Simulation summary

LaCoNiP2 in I-4m2 / r2SCAN (remark: without LO-TO splitting) / highest Γ-point phonon frequency: 358 cm⁻¹
Pb₃Sn₂S₂Se₃ in R3m, biaxially strained by -1.5% in the (112̄0) plane / PBEsol (remark: without LO-TO splitting) / highest Γ-point phonon frequency: 225 cm⁻¹
Nb₅Mo₃ in P4/mmm, biaxially strained by -1% in the (100) plane / r2SCAN (remark: without LO-TO splitting) / highest Γ-point phonon frequency: 255 cm⁻¹
CrRu₂Ga in Fm3̄m, at the lattice parameters of CrMn₂Ga / PET-OMat-S (machine-learned potential) (remark: without LO-TO splitting) / highest Γ-point phonon frequency: 286 cm⁻¹